First-principles data

HSE06@PBE gives an atomically thin sheet of GeSb2Se4 (-0.75% in-plane biaxial strain) (remark: doubtful) an electron affinity (EA) of 5.19 eV.
revTPSS predicts that RuCo3Si8 (R-3m, No. 166) (at a pressure of 2 GPa) has a theoretical VBM–CBM gap of 0.00 eV.
PBE gives Cs6OI4 (R-3c) a volume of 53.1 Å³/atom.
PBE+D3(BJ) gives ordered AlP0.5As0.25Sb0.25 (R3m, No. 160) (remark: doubtful: it includes the strain energy of another functional's geometry) a ΔEf of -0.36 eV per atom.